Relaxed structures from a DFT study of W at the Σ17 (410)[001] symmetric tilt grain boundary in fcc Cu

They can include metastable forms and reference structures, such as a clean host or a free molecule. Learned potentials proposed many of the starting structures, and made any amorphous part.

A periodic cell (Cu161W), relaxed in r2SCAN with the first 27 atoms held:
162
Lattice="5.3635 -7.3714 0 5.3635 7.3714 0 0 0 23.923" pbc="T T T"
Cu 3.576 -4.219 0
Cu 7.151 -4.219 0
Cu 1.788 -2.368 0
Cu 5.363 -2.368 0
Cu 8.939 -2.368 0
Cu 3.576 -0.563 0
Cu 7.151 -0.563 0
Cu 5.363 3.152 0
Cu 5.363 6.808 0
Cu 5.363 -5.794 1.153
Cu 3.576 1.577 1.153
Cu 7.151 1.577 1.153
Cu 1.788 -0.205 1.53
Cu 5.363 -0.205 1.53
Cu 8.939 -0.205 1.53
Cu 3.576 -2.046 1.851
Cu 7.151 -2.046 1.851
Cu 5.363 5.325 1.851
Cu 3.576 -2.046 22.072
Cu 7.151 -2.046 22.072
Cu 5.363 5.325 22.072
Cu 1.788 -0.205 22.393
Cu 5.363 -0.205 22.393
Cu 8.939 -0.205 22.393
Cu 5.363 -5.794 22.77
Cu 3.576 1.577 22.77
Cu 7.151 1.577 22.77
Cu 5.364 -3.66 2.195
Cu 3.575 3.71 2.194
Cu 7.152 3.71 2.195
Cu 1.787 2.007 2.734
Cu 5.364 2.009 2.737
Cu 8.941 2.005 2.735
Cu 5.364 -7.178 3.205
Cu 3.577 0.191 3.205
Cu 7.151 0.192 3.205
Cu 5.366 -1.551 3.616
Cu 1.79 -1.549 3.611
Cu 8.939 -1.549 3.611
Cu 3.579 -3.25 4.025
Cu 7.153 -3.251 4.025
Cu 5.364 4.124 4.027
Cu 5.366 -4.965 4.438
Cu 3.574 2.405 4.437
Cu 7.157 2.406 4.436
Cu 1.791 0.653 4.894
Cu 5.366 0.652 4.893
Cu 8.941 0.653 4.894
Cu 3.58 -1.097 5.354
Cu 7.156 -1.098 5.355
Cu 5.367 6.277 5.352
Cu 5.369 -2.824 5.783
Cu 3.578 4.549 5.777
Cu 7.158 4.549 5.776
Cu 3.582 -4.544 6.187
Cu 7.156 -4.545 6.187
Cu 5.369 2.823 6.178
Cu 5.369 -6.269 6.611
Cu 3.582 1.099 6.606
Cu 7.157 1.099 6.607
Cu 5.371 -0.655 7.071
Cu 1.794 -0.649 7.062
Cu 8.947 -0.649 7.064
Cu 3.59 -2.405 7.532
Cu 7.153 -2.405 7.533
Cu 5.37 4.965 7.514
Cu 5.373 -4.121 7.942
Cu 3.58 3.253 7.933
Cu 7.162 3.252 7.933
Cu 5.371 1.548 8.343
Cu 1.792 1.557 8.349
Cu 8.951 1.558 8.349
Cu 3.584 -0.193 8.747
Cu 7.161 -0.192 8.748
Cu 5.371 7.186 8.756
Cu 1.791 -2.001 9.209
Cu 8.956 -2.001 9.213
Cu 5.373 -2.026 9.266
Cu 3.572 -3.704 9.798
Cu 7.173 -3.704 9.802
Cu 5.372 3.661 9.756
Cu 5.372 -5.296 10.136
Cu 3.593 2.035 10.097
Cu 7.153 2.035 10.097
Cu 1.793 0.211 10.419
Cu 5.373 0.203 10.432
Cu 8.956 0.211 10.42
Cu 3.558 -1.551 10.806
Cu 7.185 -1.548 10.807
Cu 5.379 5.788 10.806
Cu 5.375 -6.824 11.957
W 5.375 -3.124 11.953
Cu 3.586 0.568 11.959
Cu 7.162 0.571 11.958
Cu 1.818 2.338 11.96
Cu 8.929 2.34 11.961
Cu 5.373 2.378 11.958
Cu 3.58 4.213 11.958
Cu 7.169 4.213 11.981
Cu 7.185 -1.55 13.115
Cu 3.563 -1.55 13.116
Cu 5.369 5.79 13.115
Cu 1.791 0.213 13.5
Cu 5.374 0.206 13.486
Cu 8.954 0.213 13.499
Cu 5.374 -5.298 13.781
Cu 3.591 2.034 13.822
Cu 7.153 2.038 13.82
Cu 3.578 -3.703 14.126
Cu 7.17 -3.705 14.125
Cu 5.369 3.661 14.161
Cu 1.789 -2.001 14.707
Cu 5.375 -2.021 14.657
Cu 8.953 -2 14.71
Cu 3.583 -0.192 15.172
Cu 7.162 -0.19 15.172
Cu 5.371 7.186 15.165
Cu 5.371 1.55 15.577
Cu 1.792 1.557 15.573
Cu 8.951 1.56 15.573
Cu 5.372 -4.12 15.977
Cu 3.58 3.252 15.986
Cu 7.161 3.252 15.985
Cu 3.589 -2.404 16.389
Cu 7.154 -2.404 16.391
Cu 5.37 4.965 16.405
Cu 5.37 -0.653 16.849
Cu 1.793 -0.648 16.857
Cu 8.947 -0.647 16.86
Cu 5.37 -6.269 17.311
Cu 3.581 1.099 17.315
Cu 7.157 1.1 17.314
Cu 3.582 -4.542 17.734
Cu 7.155 -4.543 17.735
Cu 5.369 2.824 17.742
Cu 5.367 -2.824 18.139
Cu 3.579 4.55 18.144
Cu 7.158 4.55 18.144
Cu 3.579 -1.096 18.567
Cu 7.155 -1.095 18.567
Cu 5.369 6.28 18.568
Cu 1.792 0.653 19.027
Cu 5.367 0.653 19.026
Cu 8.942 0.654 19.027
Cu 5.366 -4.965 19.486
Cu 3.576 2.406 19.483
Cu 7.157 2.407 19.485
Cu 3.578 -3.248 19.897
Cu 7.153 -3.248 19.898
Cu 5.365 4.125 19.894
Cu 1.79 -1.549 20.31
Cu 5.365 -1.549 20.304
Cu 8.94 -1.549 20.309
Cu 5.365 -7.178 20.718
Cu 3.579 0.194 20.717
Cu 7.151 0.194 20.718
Cu 1.788 2.008 21.188
Cu 5.364 2.01 21.184
Cu 8.94 2.006 21.188
Cu 5.364 -3.66 21.726
Cu 3.577 3.711 21.727
Cu 7.151 3.711 21.727

A periodic cell (Cu161W), relaxed in r2SCAN with the first 27 atoms held:
162
Lattice="5.3635 -7.3714 0 5.3635 7.3714 0 0 0 23.923" pbc="T T T"
Cu 3.576 -4.219 0
Cu 7.151 -4.219 0
Cu 1.788 -2.368 0
Cu 5.363 -2.368 0
Cu 8.939 -2.368 0
Cu 3.576 -0.563 0
Cu 7.151 -0.563 0
Cu 5.363 3.152 0
Cu 5.363 6.808 0
Cu 5.363 -5.794 1.153
Cu 3.576 1.577 1.153
Cu 7.151 1.577 1.153
Cu 1.788 -0.205 1.53
Cu 5.363 -0.205 1.53
Cu 8.939 -0.205 1.53
Cu 3.576 -2.046 1.851
Cu 7.151 -2.046 1.851
Cu 5.363 5.325 1.851
Cu 3.576 -2.046 22.072
Cu 7.151 -2.046 22.072
Cu 5.363 5.325 22.072
Cu 1.788 -0.205 22.393
Cu 5.363 -0.205 22.393
Cu 8.939 -0.205 22.393
Cu 5.363 -5.794 22.77
Cu 3.576 1.577 22.77
Cu 7.151 1.577 22.77
Cu 5.364 -3.663 2.191
Cu 3.576 3.708 2.191
Cu 7.151 3.708 2.191
Cu 1.788 2.004 2.732
Cu 5.363 2.002 2.73
Cu 8.94 2.002 2.731
Cu 5.367 -7.182 3.2
Cu 3.575 0.189 3.2
Cu 7.153 0.19 3.196
Cu 1.789 -1.555 3.609
Cu 5.367 -1.555 3.607
Cu 8.941 -1.555 3.607
Cu 3.576 -3.256 4.015
Cu 7.153 -3.257 4.017
Cu 5.365 4.115 4.015
Cu 5.364 -4.972 4.431
Cu 3.58 2.398 4.431
Cu 7.153 2.397 4.428
Cu 1.791 0.648 4.887
Cu 5.364 0.643 4.885
Cu 8.946 0.643 4.886
Cu 3.581 -1.103 5.341
Cu 7.156 -1.104 5.337
Cu 5.366 6.268 5.343
Cu 5.365 -2.832 5.765
Cu 3.584 4.539 5.766
Cu 7.156 4.54 5.767
Cu 3.576 -4.556 6.172
Cu 7.156 -4.553 6.172
Cu 5.373 2.816 6.172
Cu 5.367 -6.282 6.6
Cu 3.585 1.089 6.6
Cu 7.158 1.077 6.588
Cu 1.795 -0.654 7.053
Cu 5.371 -0.661 7.056
Cu 8.947 -0.662 7.059
Cu 3.581 -2.413 7.507
Cu 7.16 -2.41 7.495
Cu 5.374 4.959 7.509
Cu 5.362 -4.131 7.915
Cu 3.594 3.241 7.915
Cu 7.158 3.232 7.92
Cu 1.797 1.54 8.33
Cu 5.382 1.534 8.332
Cu 8.935 1.533 8.331
Cu 3.586 -0.207 8.747
Cu 7.159 -0.219 8.748
Cu 5.371 7.164 8.745
Cu 1.799 -2.012 9.195
Cu 5.365 -2.018 9.206
Cu 8.954 -2.019 9.213
Cu 3.563 -3.72 9.745
Cu 7.161 -3.72 9.702
Cu 5.394 3.653 9.748
Cu 5.344 -5.337 10.086
Cu 3.611 2.036 10.088
Cu 7.16 2.017 10.102
Cu 1.799 0.2 10.416
Cu 5.381 0.178 10.418
Cu 8.941 0.175 10.419
Cu 3.571 -1.593 10.805
Cu 7.154 -1.626 10.808
Cu 5.395 5.782 10.803
Cu 5.353 -6.837 11.958
Cu 5.31 -3.131 12.007
Cu 3.603 0.534 11.958
Cu 7.161 0.531 11.957
W 1.795 2.384 11.956
Cu 5.382 2.351 11.959
Cu 8.941 2.351 11.956
Cu 3.648 4.234 11.953
Cu 7.163 4.187 11.975
Cu 3.56 -1.58 13.125
Cu 7.167 -1.615 13.115
Cu 5.387 5.785 13.121
Cu 1.795 0.21 13.502
Cu 5.38 0.184 13.501
Cu 8.941 0.187 13.503
Cu 5.345 -5.324 13.827
Cu 3.609 2.042 13.828
Cu 7.158 2.018 13.814
Cu 3.557 -3.714 14.17
Cu 7.163 -3.711 14.216
Cu 5.393 3.655 14.174
Cu 1.792 -2.005 14.728
Cu 5.365 -2.015 14.709
Cu 8.956 -2.01 14.717
Cu 3.584 -0.199 15.175
Cu 7.159 -0.213 15.175
Cu 5.371 7.175 15.174
Cu 1.795 1.547 15.589
Cu 5.38 1.538 15.591
Cu 8.935 1.541 15.59
Cu 5.361 -4.126 16.007
Cu 3.594 3.244 16.006
Cu 7.157 3.235 15.996
Cu 3.58 -2.408 16.409
Cu 7.158 -2.404 16.425
Cu 5.374 4.965 16.413
Cu 5.367 -0.657 16.864
Cu 8.948 -0.654 16.866
Cu 1.794 -0.647 16.869
Cu 5.367 -6.278 17.322
Cu 3.583 1.092 17.324
Cu 7.157 1.083 17.332
Cu 7.157 -4.552 17.75
Cu 3.575 -4.55 17.749
Cu 5.374 2.822 17.749
Cu 5.364 -2.829 18.157
Cu 3.583 4.544 18.155
Cu 7.157 4.545 18.152
Cu 3.58 -1.101 18.58
Cu 7.155 -1.098 18.583
Cu 5.367 6.271 18.58
Cu 1.791 0.649 19.036
Cu 5.364 0.647 19.036
Cu 8.945 0.648 19.037
Cu 5.363 -4.971 19.493
Cu 3.581 2.401 19.493
Cu 7.153 2.4 19.493
Cu 3.577 -3.254 19.907
Cu 7.154 -3.255 19.904
Cu 5.365 4.119 19.907
Cu 1.789 -1.553 20.312
Cu 5.367 -1.553 20.313
Cu 8.939 -1.552 20.314
Cu 5.366 -7.181 20.724
Cu 3.575 0.191 20.723
Cu 7.153 0.193 20.726
Cu 1.788 2.006 21.191
Cu 5.365 2.005 21.193
Cu 8.939 2.005 21.194
Cu 5.364 -3.662 21.731
Cu 3.575 3.709 21.732
Cu 7.152 3.709 21.73

A periodic cell (Cu161W), relaxed in r2SCAN with the first 27 atoms held:
162
Lattice="5.3635 -7.3714 0 5.3635 7.3714 0 0 0 23.923" pbc="T T T"
Cu 3.576 -4.219 0
Cu 7.151 -4.219 0
Cu 1.788 -2.368 0
Cu 5.363 -2.368 0
Cu 8.939 -2.368 0
Cu 3.576 -0.563 0
Cu 7.151 -0.563 0
Cu 5.363 3.152 0
Cu 5.363 6.808 0
Cu 5.363 -5.794 1.153
Cu 3.576 1.577 1.153
Cu 7.151 1.577 1.153
Cu 1.788 -0.205 1.53
Cu 5.363 -0.205 1.53
Cu 8.939 -0.205 1.53
Cu 3.576 -2.046 1.851
Cu 7.151 -2.046 1.851
Cu 5.363 5.325 1.851
Cu 3.576 -2.046 22.072
Cu 7.151 -2.046 22.072
Cu 5.363 5.325 22.072
Cu 1.788 -0.205 22.393
Cu 5.363 -0.205 22.393
Cu 8.939 -0.205 22.393
Cu 5.363 -5.794 22.77
Cu 3.576 1.577 22.77
Cu 7.151 1.577 22.77
Cu 5.364 -3.661 2.193
Cu 3.576 3.709 2.193
Cu 7.151 3.709 2.193
Cu 1.789 2.005 2.733
Cu 5.36 2.005 2.73
Cu 8.945 2.005 2.73
Cu 5.365 -7.182 3.201
Cu 3.577 0.19 3.2
Cu 7.153 0.189 3.194
Cu 1.791 -1.556 3.608
Cu 5.363 -1.554 3.611
Cu 8.944 -1.555 3.61
Cu 3.577 -3.255 4.021
Cu 7.153 -3.254 4.021
Cu 5.366 4.117 4.021
Cu 5.368 -4.972 4.434
Cu 3.577 2.4 4.433
Cu 7.154 2.393 4.417
Cu 1.791 0.644 4.89
Cu 5.367 0.648 4.884
Cu 8.943 0.647 4.885
Cu 3.579 -1.107 5.344
Cu 7.156 -1.1 5.333
Cu 5.37 6.266 5.343
Cu 5.369 -2.835 5.771
Cu 3.582 4.538 5.771
Cu 7.156 4.53 5.767
Cu 3.576 -4.556 6.171
Cu 7.159 -4.559 6.177
Cu 5.374 2.814 6.172
Cu 5.367 -6.286 6.597
Cu 3.585 1.083 6.597
Cu 7.158 1.091 6.594
Cu 5.372 -0.658 7.047
Cu 8.946 -0.656 7.048
Cu 1.794 -0.676 7.055
Cu 3.579 -2.412 7.515
Cu 7.162 -2.409 7.503
Cu 5.374 4.959 7.515
Cu 5.361 -4.133 7.934
Cu 3.595 3.236 7.935
Cu 7.157 3.241 7.932
Cu 1.796 1.518 8.325
Cu 5.379 1.534 8.34
Cu 8.939 1.536 8.338
Cu 3.581 -0.203 8.748
Cu 7.16 -0.182 8.739
Cu 5.375 7.168 8.749
Cu 1.796 -2.029 9.232
Cu 5.36 -1.97 9.212
Cu 8.962 -1.973 9.214
Cu 3.602 -3.715 9.765
W 7.161 -3.712 9.805
Cu 5.353 3.655 9.768
Cu 5.334 -5.392 10.115
Cu 3.623 1.976 10.114
Cu 7.16 2.058 10.112
Cu 1.798 0.182 10.437
Cu 5.386 0.206 10.447
Cu 8.936 0.207 10.445
Cu 3.586 -1.578 10.815
Cu 7.161 -1.49 10.832
Cu 5.373 5.792 10.817
Cu 5.415 -3.171 11.861
Cu 3.543 4.201 11.871
Cu 5.371 -6.832 11.988
Cu 3.586 0.54 11.989
Cu 7.162 0.624 11.993
Cu 1.796 2.319 12.009
Cu 5.361 2.379 11.984
Cu 8.961 2.38 11.984
Cu 7.16 4.22 11.951
Cu 3.598 -1.604 13.124
Cu 7.16 -1.575 13.126
Cu 5.361 5.77 13.126
Cu 1.796 0.17 13.516
Cu 5.38 0.205 13.507
Cu 8.939 0.206 13.51
Cu 5.375 -5.343 13.838
Cu 3.58 2.029 13.837
Cu 7.159 2.069 13.846
Cu 3.597 -3.717 14.184
Cu 7.158 -3.713 14.175
Cu 5.356 3.654 14.184
Cu 1.796 -2.025 14.711
Cu 5.377 -2.005 14.719
Cu 8.942 -2.006 14.719
Cu 3.589 -0.204 15.174
Cu 7.158 -0.198 15.18
Cu 5.366 7.169 15.175
Cu 1.796 1.541 15.582
Cu 5.369 1.548 15.59
Cu 8.946 1.548 15.592
Cu 5.376 -4.124 16
Cu 3.577 3.247 15.998
Cu 7.158 3.247 16.014
Cu 3.583 -2.406 16.412
Cu 7.157 -2.406 16.413
Cu 5.37 4.965 16.411
Cu 1.794 -0.653 16.863
Cu 5.367 -0.65 16.872
Cu 8.946 -0.65 16.872
Cu 5.37 -6.278 17.325
Cu 3.578 1.092 17.324
Cu 7.156 1.093 17.324
Cu 7.156 -4.553 17.749
Cu 3.584 -4.547 17.749
Cu 5.364 2.824 17.748
Cu 5.368 -2.827 18.156
Cu 3.578 4.545 18.155
Cu 7.156 4.545 18.159
Cu 3.577 -1.101 18.581
Cu 7.155 -1.099 18.578
Cu 5.369 6.271 18.579
Cu 1.79 0.647 19.038
Cu 5.366 0.651 19.036
Cu 8.942 0.65 19.036
Cu 5.366 -4.97 19.495
Cu 3.576 2.401 19.494
Cu 7.153 2.402 19.489
Cu 3.578 -3.253 19.907
Cu 7.152 -3.253 19.904
Cu 5.364 4.118 19.906
Cu 1.788 -1.553 20.317
Cu 5.365 -1.551 20.314
Cu 8.939 -1.552 20.314
Cu 5.363 -7.18 20.722
Cu 3.576 0.191 20.723
Cu 7.153 0.191 20.723
Cu 1.788 2.007 21.194
Cu 5.365 2.006 21.193
Cu 8.938 2.006 21.193
Cu 5.364 -3.661 21.732
Cu 3.576 3.711 21.731
Cu 7.151 3.709 21.731

A periodic cell (Cu161W), relaxed in r2SCAN with the first 27 atoms held:
162
Lattice="5.3635 -7.3714 0 5.3635 7.3714 0 0 0 23.923" pbc="T T T"
Cu 3.576 -4.219 0
Cu 7.151 -4.219 0
Cu 1.788 -2.368 0
Cu 5.363 -2.368 0
Cu 8.939 -2.368 0
Cu 3.576 -0.563 0
Cu 7.151 -0.563 0
Cu 5.363 3.152 0
Cu 5.363 6.808 0
Cu 5.363 -5.794 1.153
Cu 3.576 1.577 1.153
Cu 7.151 1.577 1.153
Cu 1.788 -0.205 1.53
Cu 5.363 -0.205 1.53
Cu 8.939 -0.205 1.53
Cu 3.576 -2.046 1.851
Cu 7.151 -2.046 1.851
Cu 5.363 5.325 1.851
Cu 3.576 -2.046 22.072
Cu 7.151 -2.046 22.072
Cu 5.363 5.325 22.072
Cu 1.788 -0.205 22.393
Cu 5.363 -0.205 22.393
Cu 8.939 -0.205 22.393
Cu 5.363 -5.794 22.77
Cu 3.576 1.577 22.77
Cu 7.151 1.577 22.77
Cu 5.365 -3.662 2.19
Cu 3.572 3.709 2.191
Cu 7.154 3.709 2.19
Cu 1.791 2.005 2.728
Cu 5.364 2.005 2.723
Cu 8.938 2.006 2.728
Cu 5.366 -7.179 3.197
Cu 3.577 0.189 3.2
Cu 7.152 0.188 3.199
Cu 1.79 -1.553 3.607
Cu 5.365 -1.558 3.608
Cu 8.941 -1.553 3.606
Cu 3.575 -3.256 4.019
Cu 7.156 -3.257 4.019
Cu 5.365 4.109 4.006
Cu 5.366 -4.971 4.427
Cu 3.584 2.396 4.429
Cu 7.149 2.396 4.43
Cu 1.796 0.647 4.879
Cu 5.367 0.642 4.879
Cu 8.938 0.648 4.878
Cu 3.582 -1.107 5.342
Cu 7.154 -1.107 5.342
Cu 5.366 6.268 5.33
Cu 5.37 -2.841 5.768
Cu 3.593 4.538 5.759
Cu 7.143 4.54 5.757
Cu 3.566 -4.562 6.166
Cu 7.172 -4.564 6.167
Cu 5.37 2.806 6.174
Cu 5.366 -6.287 6.582
Cu 3.592 1.081 6.602
Cu 7.148 1.082 6.602
Cu 1.792 -0.64 7.043
Cu 8.946 -0.642 7.045
Cu 5.373 -0.678 7.066
Cu 3.55 -2.425 7.503
Cu 7.19 -2.427 7.507
Cu 5.37 4.97 7.491
Cu 5.37 -4.15 7.895
Cu 3.613 3.234 7.929
Cu 7.13 3.235 7.929
Cu 1.802 1.563 8.335
Cu 8.938 1.562 8.337
Cu 5.371 1.523 8.357
Cu 5.371 7.205 8.74
Cu 3.576 -0.2 8.763
Cu 7.168 -0.203 8.768
Cu 1.754 -1.982 9.183
Cu 8.993 -1.985 9.185
W 5.37 -2.05 9.31
Cu 3.485 -3.724 9.779
Cu 7.256 -3.726 9.778
Cu 5.374 3.668 9.776
Cu 5.372 -5.251 10.115
Cu 3.629 2.007 10.113
Cu 7.116 2.006 10.113
Cu 1.775 0.258 10.417
Cu 8.971 0.256 10.419
Cu 5.372 0.177 10.509
Cu 5.376 5.815 10.813
Cu 3.439 -1.57 10.855
Cu 7.308 -1.573 10.854
Cu 5.373 -3.104 11.818
Cu 5.373 -6.785 11.961
Cu 3.558 0.567 11.986
Cu 7.185 0.565 11.986
Cu 1.798 2.39 11.982
Cu 5.372 2.363 11.981
Cu 8.946 2.387 11.983
Cu 3.624 4.211 12.069
Cu 7.125 4.208 12.067
Cu 3.624 -1.585 13.146
Cu 7.125 -1.585 13.145
Cu 5.374 5.804 13.12
Cu 1.786 0.201 13.503
Cu 5.371 0.216 13.502
Cu 8.958 0.201 13.501
Cu 5.372 -5.33 13.833
Cu 3.579 2.053 13.829
Cu 7.165 2.051 13.829
Cu 3.595 -3.716 14.194
Cu 7.149 -3.715 14.194
Cu 5.374 3.666 14.177
Cu 1.803 -2.009 14.696
Cu 8.943 -2.01 14.695
Cu 5.373 -2.001 14.752
Cu 3.583 -0.187 15.178
Cu 7.158 -0.188 15.177
Cu 5.371 7.173 15.181
Cu 1.796 1.545 15.593
Cu 8.947 1.544 15.591
Cu 5.37 1.553 15.588
Cu 5.371 -4.125 16.007
Cu 3.584 3.25 16.002
Cu 7.158 3.251 16.002
Cu 3.576 -2.401 16.418
Cu 7.167 -2.402 16.419
Cu 5.371 4.97 16.407
Cu 1.795 -0.654 16.864
Cu 8.945 -0.654 16.864
Cu 5.369 -0.644 16.877
Cu 5.369 -6.276 17.323
Cu 3.581 1.098 17.326
Cu 7.157 1.098 17.325
Cu 3.581 -4.546 17.75
Cu 7.156 -4.545 17.751
Cu 5.369 2.824 17.752
Cu 5.367 -2.823 18.155
Cu 3.585 4.545 18.157
Cu 7.152 4.545 18.155
Cu 3.577 -1.095 18.58
Cu 7.156 -1.095 18.58
Cu 5.368 6.277 18.577
Cu 1.789 0.651 19.033
Cu 5.367 0.654 19.04
Cu 8.944 0.651 19.033
Cu 5.365 -4.968 19.495
Cu 3.577 2.403 19.494
Cu 7.155 2.402 19.493
Cu 3.577 -3.25 19.904
Cu 7.152 -3.25 19.904
Cu 5.366 4.122 19.905
Cu 8.942 -1.55 20.312
Cu 1.788 -1.55 20.312
Cu 5.365 -1.549 20.314
Cu 5.364 -7.179 20.725
Cu 3.575 0.193 20.722
Cu 7.155 0.193 20.723
Cu 1.789 2.006 21.193
Cu 5.365 2.011 21.193
Cu 8.939 2.007 21.192
Cu 5.364 -3.661 21.731
Cu 3.576 3.711 21.731
Cu 7.152 3.711 21.73

A periodic cell (Cu161W), relaxed in r2SCAN with the first 27 atoms held:
162
Lattice="5.3635 -7.3714 0 5.3635 7.3714 0 0 0 23.923" pbc="T T T"
Cu 3.576 -4.219 0
Cu 7.151 -4.219 0
Cu 1.788 -2.368 0
Cu 5.363 -2.368 0
Cu 8.939 -2.368 0
Cu 3.576 -0.563 0
Cu 7.151 -0.563 0
Cu 5.363 3.152 0
Cu 5.363 6.808 0
Cu 5.363 -5.794 1.153
Cu 3.576 1.577 1.153
Cu 7.151 1.577 1.153
Cu 1.788 -0.205 1.53
Cu 5.363 -0.205 1.53
Cu 8.939 -0.205 1.53
Cu 3.576 -2.046 1.851
Cu 7.151 -2.046 1.851
Cu 5.363 5.325 1.851
Cu 3.576 -2.046 22.072
Cu 7.151 -2.046 22.072
Cu 5.363 5.325 22.072
Cu 1.788 -0.205 22.393
Cu 5.363 -0.205 22.393
Cu 8.939 -0.205 22.393
Cu 5.363 -5.794 22.77
Cu 3.576 1.577 22.77
Cu 7.151 1.577 22.77
Cu 5.363 -3.661 2.19
Cu 3.578 3.71 2.189
Cu 7.151 3.709 2.182
Cu 1.789 2.007 2.73
Cu 5.361 2.006 2.729
Cu 8.942 2.005 2.729
Cu 5.367 -7.181 3.201
Cu 3.575 0.19 3.201
Cu 7.152 0.19 3.199
Cu 1.789 -1.566 3.595
Cu 5.365 -1.555 3.61
Cu 8.943 -1.554 3.609
Cu 3.578 -3.257 4.021
Cu 7.154 -3.252 4.02
Cu 5.366 4.115 4.02
Cu 5.368 -4.972 4.426
Cu 3.578 2.399 4.428
Cu 7.154 2.405 4.413
Cu 1.79 0.636 4.882
Cu 5.363 0.647 4.878
Cu 8.947 0.647 4.88
Cu 3.564 -1.109 5.335
Cu 7.158 -1.101 5.345
Cu 5.383 6.261 5.337
Cu 5.366 -2.836 5.766
Cu 3.586 4.534 5.767
Cu 7.157 4.531 5.777
Cu 3.584 -4.557 6.173
Cu 7.154 -4.564 6.166
Cu 5.368 2.814 6.174
Cu 5.377 -6.281 6.598
Cu 3.571 1.092 6.596
Cu 7.16 1.104 6.58
Cu 5.343 -0.657 7.037
Cu 8.975 -0.659 7.044
Cu 1.794 -0.667 7.063
Cu 3.582 -2.424 7.517
Cu 7.16 -2.41 7.497
Cu 5.372 4.947 7.523
Cu 5.385 -4.12 7.929
Cu 7.16 3.232 7.943
Cu 3.569 3.252 7.927
Cu 1.795 1.537 8.337
Cu 5.337 1.566 8.353
Cu 8.983 1.564 8.36
Cu 3.583 -0.209 8.752
W 7.16 -0.19 8.805
Cu 5.375 7.16 8.757
Cu 1.801 -2.019 9.22
Cu 5.355 -2.024 9.236
Cu 8.96 -2.029 9.25
Cu 7.158 -3.728 9.735
Cu 3.589 -3.718 9.778
Cu 5.372 3.653 9.778
Cu 5.386 -5.328 10.122
Cu 3.571 2.047 10.12
Cu 7.162 2.066 10.149
Cu 1.801 0.202 10.411
Cu 5.305 0.201 10.487
Cu 9.017 0.19 10.495
Cu 3.564 -1.588 10.834
Cu 5.408 5.782 10.833
Cu 7.148 -1.664 10.875
Cu 7.16 0.535 11.947
Cu 5.442 -6.801 11.997
Cu 3.522 0.574 11.997
Cu 1.796 2.414 11.967
Cu 5.358 2.36 11.979
Cu 8.963 2.357 11.979
Cu 3.61 4.229 12.038
Cu 7.164 4.194 11.989
Cu 5.347 -3.146 12.072
Cu 3.557 -1.563 13.143
Cu 5.398 5.806 13.142
Cu 7.167 -1.565 13.164
Cu 5.362 0.208 13.488
Cu 8.961 0.209 13.487
Cu 1.798 0.216 13.57
Cu 5.372 -5.318 13.835
Cu 7.16 2.029 13.808
Cu 3.583 2.053 13.836
Cu 3.572 -3.708 14.166
Cu 7.161 -3.701 14.172
Cu 5.382 3.662 14.167
Cu 1.796 -2 14.738
Cu 5.36 -2.001 14.706
Cu 8.962 -2.001 14.71
Cu 3.595 -0.187 15.2
Cu 7.16 -0.182 15.178
Cu 5.361 7.185 15.199
Cu 1.796 1.569 15.602
Cu 5.372 1.552 15.584
Cu 8.945 1.552 15.583
Cu 5.367 -4.113 16
Cu 7.159 3.246 15.991
Cu 3.588 3.257 16.001
Cu 3.584 -2.403 16.417
Cu 7.159 -2.399 16.406
Cu 5.37 4.968 16.417
Cu 5.375 -0.651 16.872
Cu 8.94 -0.65 16.874
Cu 1.794 -0.638 16.874
Cu 5.366 -6.267 17.331
Cu 3.585 1.105 17.332
Cu 7.156 1.099 17.325
Cu 3.578 -4.546 17.748
Cu 5.372 2.825 17.749
Cu 7.157 -4.542 17.754
Cu 5.368 -2.825 18.157
Cu 3.58 4.547 18.158
Cu 7.157 4.55 18.151
Cu 3.58 -1.095 18.58
Cu 7.155 -1.097 18.582
Cu 5.368 6.277 18.581
Cu 1.791 0.654 19.04
Cu 5.368 0.651 19.038
Cu 8.941 0.651 19.039
Cu 5.364 -4.965 19.498
Cu 3.58 2.407 19.498
Cu 7.154 2.406 19.495
Cu 3.578 -3.25 19.904
Cu 7.153 -3.249 19.906
Cu 5.367 4.122 19.904
Cu 1.79 -1.552 20.316
Cu 5.364 -1.551 20.316
Cu 8.942 -1.551 20.316
Cu 5.365 -7.178 20.724
Cu 3.577 0.193 20.724
Cu 7.153 0.194 20.725
Cu 1.788 2.01 21.192
Cu 5.365 2.008 21.193
Cu 8.94 2.008 21.194
Cu 5.364 -3.66 21.734
Cu 3.577 3.712 21.734
Cu 7.152 3.711 21.733
